Simulation summary

When Ta2NbRu3 [#123] is calculated with GGA-PBEsol, the density of states within about 0.2 eV of the Fermi level is 0.760 states/eV per atom.

When TaCoNiAl5 [#25] is calculated with r²SCAN, the density of states within about 0.2 eV of the Fermi level is 0.443 states/eV per atom, the shear modulus (Hill average) is 86.95 GPa, the Young's modulus (Hill average) is 218.9 GPa, the Poisson's ratio (Hill average) is 0.259, the longitudinal speed of sound in a polycrystal is 6.403 km/s and the transverse speed of sound in a polycrystal is 3.652 km/s.

When Y4Rh2Co2BC [#139] (-1% strain applied along the [001] axis) is calculated with HSE06, the density of states within about 0.2 eV of the Fermi level is 0.311 states/eV per atom, the spin polarisation near the Fermi level is 1.22 % and the largest spin moment on one atom is 1.471 μB.

When Sc4InSnC2 [#187] (lattice fixed to that of Ti4InSnC2) is calculated with WC, the density of states within about 0.2 eV of the Fermi level is 0.428 states/eV per atom.

We ran r²SCAN on HfTa4W5 [#123] and found that its density of states within about 0.2 eV of the Fermi level is 0.885 states/eV per atom.

When VZnCd2Al3 [#12] is calculated with HSE06, the density of states within about 0.2 eV of the Fermi level is 0.257 states/eV per atom.

When Ca2Zn5Al2 [#123] is calculated with LDA (remark: doubtful), the density of states within about 0.2 eV of the Fermi level is 0.403 states/eV per atom.

When TiNb3C2P2 [#156] is calculated with HSE12s+SOC, the density of states within about 0.2 eV of the Fermi level is 0.227 states/eV per atom.

We ran SCAN on VMoPtNi [#47] and found that its density of states within about 0.2 eV of the Fermi level is 0.838 states/eV per atom and its mean Fermi velocity is 3.219 10⁵ m/s.

When VGaO3 [P63/mmc] is calculated with LDA, the density of states within about 0.2 eV of the Fermi level is 0.942 states/eV per atom, the spin polarisation near the Fermi level is 99.98 % and the largest spin moment on one atom is 1.574 μB.

We ran GGA-PBEsol on CoPtNi2Si4 [I4mm] and found that its density of states within about 0.2 eV of the Fermi level is 0.336 states/eV per atom, its shear modulus (Hill average) is 57.62 GPa, its Young's modulus (Hill average) is 156.1 GPa, its elastic constant C11 is 257.7 GPa, its elastic constant C12 is 176.8 GPa and its elastic constant C13 is 130.5 GPa.

We ran r²SCAN on YAg5 [C2/m] (on the lattice of ScAg5) and found that its density of states within about 0.2 eV of the Fermi level is 0.420 states/eV per atom, its shear modulus (Hill average) is 26.87 GPa, its Young's modulus (Hill average) is 75.04 GPa, its Poisson's ratio (Hill average) is 0.396, its longitudinal speed of sound in a polycrystal is 4.012 km/s and its transverse speed of sound in a polycrystal is 1.663 km/s.

When CoPt2Cu5 [#139] (lattice fixed to that of CoPt2Ni5) is calculated with r²SCAN, the density of states within about 0.2 eV of the Fermi level is 0.410 states/eV per atom and the largest spin moment on one atom is 1.940 μB.

We ran vdW-DF3-opt2 on AuNi2InSn4 [P-3m1] (+1% biaxial strain in the (11-20) plane) and found that its density of states within about 0.2 eV of the Fermi level is 0.432 states/eV per atom.

When Ag3PTe4 [#215] is calculated with r²SCAN, the density of states within about 0.2 eV of the Fermi level is 0.435 states/eV per atom.

We ran GGA-PBEsol on Fe7Mn3 [#156] and found that its density of states within about 0.2 eV of the Fermi level is 1.202 states/eV per atom.